orthorhombic Mo₂Si (#70) | DFT-r2SCAN | ρ: 8.44 g cm⁻³ | E_coh per atom: 5.64 eV/atom | N(E_F): 0.522 per eV per atom